Computed values

Within DFT-r2SCAN, PtTi$_{2}$Zr$_{3}$ in Cmmm is found to have an electronic DOS in a window of about ±0.4 eV centered on the Fermi energy of 1.108 states/eV per atom and an alloy formation enthalpy from the Cmmm parent compounds Ti$_{5}$Pt and Zr$_{5}$Pt of 10.60 meV atom⁻¹. Within DFT-PBEsol, an arsenic-on-iron substitution in tetrataenite (FeNi) (1 of 16 replaced) is found to have an electronic DOS in a window of about ±0.4 eV centered on the Fermi energy of 0.803 states/eV per atom, a spin polarization near the Fermi level of -29.01 %, a net spin magnetization integrated over the cell of 47.38 μ_B and a largest atomic spin magnetic moment of 2.590 μ_B. Within DFT-PBEsol, a neutral vacancy on the hafnium sublattice (site 2 of 2) in Hf$_{4}$InTe$_{8}$ in R$\bar{3}$m (26-atom host supercell) is found to have an electronic DOS in a window of about ±0.4 eV centered on the Fermi energy of 0.384 states/eV per atom. Within r2SCAN-L, a hafnium-on-manganese substitution in full-Heusler Co$_{2}$GaMn (25% Hf doping) is found to have an electronic DOS in a window of about ±0.4 eV centered on the Fermi energy of 0.595 states/eV per atom, a spin polarization near the Fermi level of 45.52 %, a net spin magnetization integrated over the cell of 13.43 μ_B and a largest atomic spin magnetic moment of 2.947 μ_B. Zn substituting for Al (site 1 of 3) in Y2Au3Al4Sn in C222 (1 in 12) was studied in DFT-PBEsol (remark: doubtful: it relaxed to a cell whose proportions differ from the given one's by over 8%), where its electronic DOS in a window of about ±0.4 eV centered on the Fermi energy equals 0.341 states/eV per atom. Within HSE03, a neutral N vacancy (next to 4 Hf and 2 Nb) in Hf2Nb2CN3 in P4/mmm (32-atom cell) is found to have an electronic DOS in a window of about ±0.4 eV centered on the Fermi energy of 0.334 states/eV per atom. W substituting for Ni in L12 MnNi3 in Pm-3m (1 in 24) was studied in DFT-r2SCAN, where its electronic DOS in a window of about ±0.4 eV centered on the Fermi energy equals 0.638 states/eV per atom, its spin polarization near the Fermi level equals -22.29 % and its largest atomic spin magnetic moment equals 3.566 μ_B. Within DFT-HSE06, HfZr3Ti4N4 in Pm is found to have an electronic DOS in a window of about ±0.4 eV centered on the Fermi energy of 0.357 states/eV per atom. Within BLYP, a ruthenium-on-copper substitution in CuO$_{2}$Sr in Cmcm (1 of 8 replaced) is found to have an electronic DOS in a window of about ±0.4 eV centered on the Fermi energy of 0.244 states/eV per atom and a largest atomic spin magnetic moment of 2.005 μ_B. Within HISS, TaW2MoAs6 in Cm is found to have an electronic DOS in a window of about ±0.4 eV centered on the Fermi energy of 0.297 states/eV per atom. Within DFT-HSE06, a scandium-on-tantalum substitution (next to 6 Nb and 2 Ta) in Nb$_{13}$Ta$_{3}$ in Amm2 (1 of 6 replaced) is found to have an electronic DOS in a window of about ±0.4 eV centered on the Fermi energy of 1.125 states/eV per atom. Ni substituting for Sn in alpha-Sn in Fd-3m (1 in 32) was studied in DFT-HSE06, where its electronic DOS in a window of about ±0.4 eV centered on the Fermi energy equals 0.236 states/eV per atom.